Calculated properties

- amorphous SiO2 with 4.1 OH groups/nm², C atom (in C4H10AlO; bonded to 3 H and C; one of 2 alike) of reacted AlMe2(OiPr) (split into C4H10AlO (on O) and CH3 (on Si)), coverage 0.69 per nm²: r²SCAN ΔSCF on r²SCAN+rVV10 geometries (remark: its lab check passed, but had no case like this; one small patch, and a learned potential made the glass; the surface is metastable, as it has a lower form; other products may be lower) C 1s XPS peak position on a binding-energy scale zeroed at the adsorbate-free surface's vacuum level and calibrated with one measured line 290.31 eV
- Mo(110)-(2×1) with 0.5 ML of O in threefold hollow sites, C atom (in C2H5O; bonded to 3 H and C) of reacted SiMe3(OEt) (split into C3H9Si (on O) and C2H5O (on Mo)), coverage 0.89 per nm²: r²SCAN ΔSCF on r²SCAN+rVV10 geometries (remark: its lab check passed, but had no case like this; other products may be lower) E_B(C 1s) (E_F = 0, calibrated to one experimental line) 284.99 eV
- silicon (100) surface (2×1) whose dimers each carry one hydrogen atom and one OH group, with all the groups on the same side of the row, C atom (in a molecule with no bond to the surface; bonded to H and 2 C; one of 5 alike) of intact adsorbed aniline, coverage 0.85 per nm²: HSE06 ΔSCF on r²SCAN+rVV10 geometries C 1s XPS peak position on a binding-energy scale zeroed at the adsorbate-free surface's vacuum level and calibrated with one measured line 289.26 eV
- amorphous HfO2 with 6.7 OH groups/nm², C atom (bonded to 2 H, O and C) of intact adsorbed SiMe3(OEt), coverage 0.84 per nm²: HSE06 ΔSCF on r²SCAN+rVV10 geometries (remark: its lab check passed, but had no case like this; one small patch, and a learned potential made the glass) C 1s XPS peak position on a binding-energy scale zeroed at the adsorbate-free surface's vacuum level and calibrated with one measured line 291.18 eV
- clean Ru(0001) surface, C atom (bonded to H, 2 C and Mo; one of 5 alike) of intact adsorbed Mo(C6H6)2, coverage 0.99 per nm²: r²SCAN ΔSCF on r²SCAN+rVV10 geometries (remark: its lab check passed, but had no case like this; partly dissociated, with a bond stretched by over 18%; at best metastable, as a reacted form is lower) E_B(C 1s) (E_F = 0, calibrated to one experimental line) 284.61 eV
- bare (100) face of TiN, C atom (bonded to 2 H, N and C; one of 3 alike) of intact adsorbed NEt3, coverage 0.86 per nm²: PBEsol ΔSCF on r²SCAN+rVV10 geometries (remark: its lab check passed, but had no case like this; the hole is probably overscreened in this small cell) E_B(C 1s) (E_F = 0, calibrated to one experimental line) 287.04 eV
- clean (0001) face of Al2O3 in the alpha phase, C atom (in C2H6N; bonded to 3 H and N; one of 2 alike) of the adsorbed product of the step SiMe2(NMe2)2 → SiMe2(NMe2)* + NMe2*, coverage 0.73 per nm²: r²SCAN ΔSCF on r²SCAN+rVV10 geometries (remark: its lab check passed, but had no case like this; the product may have lower forms) C 1s XPS peak position on a binding-energy scale zeroed at the adsorbate-free surface's vacuum level and calibrated with one measured line 289.61 eV